Computed values

[r2SCAN] Al3Lu in Pm-3m, C–vacancy complex (C_i–V_Al) (remark: not checked against measurements): relative formation energy of C (most stable site = 0) under extreme Al-rich conditions, at which a native defect forms at no energy cost = 1.61 eV, relative formation energy of C (most stable site = 0) under extreme Lu-rich conditions, at which a native defect forms at no energy cost = 0.60 eV, formation energy above that of the most favorable C site, for chemical potentials at the middle of their allowed range = 1.10 eV
[PBEsol] Cu2Al3 in P-3m1, interstitial C, having pushed one Cu off its site (remark: not checked against measurements; a lower pair with a displaced host atom isn't counted): relative formation energy of C (most stable site = 0) under extreme Cu-rich conditions, at which a native defect forms at no energy cost = 0.30 eV, relative formation energy of C (most stable site = 0) under extreme Al-rich conditions, at which a native defect forms at no energy cost = 0.69 eV, formation energy above that of the most favorable C site, for chemical potentials at the middle of their allowed range = 0.49 eV
[r2SCAN] titanium disilicide in Cmcm, C–vacancy complex (C_i–V_Ti) (remark: not checked against measurements; only metastable, as the same atoms are lower as a pair): relative formation energy of C (most stable site = 0) under extreme Ti-rich conditions, at which a native defect forms at no energy cost = 2.92 eV, relative formation energy of C (most stable site = 0) under extreme Si-rich conditions, at which a native defect forms at no energy cost = 0.06 eV, formation energy above that of the most favorable C site, for chemical potentials at the middle of their allowed range = 1.09 eV
[RPBE] hafnium disilicide in Cmcm, C–vacancy complex (C_i–V_Hf) (remark: not checked against measurements): relative formation energy of C (most stable site = 0) under extreme Hf-rich conditions, at which a native defect forms at no energy cost = 1.63 eV, relative formation energy of C (most stable site = 0) under extreme Si-rich conditions, at which a native defect forms at no energy cost = 0.00 eV, formation energy above that of the most favorable C site, for chemical potentials at the middle of their allowed range = 0.34 eV
[PBEsol] ScSi in Cmcm, interstitial C next to a vacancy of Sc (remark: not checked against measurements; only metastable, as the same atoms are lower as a pair): relative formation energy of C (most stable site = 0) under extreme Sc-rich conditions, at which a native defect forms at no energy cost = 6.22 eV, relative formation energy of C (most stable site = 0) under extreme Si-rich conditions, at which a native defect forms at no energy cost = 1.43 eV, formation energy above that of the most favorable C site, for chemical potentials at the middle of their allowed range = 3.14 eV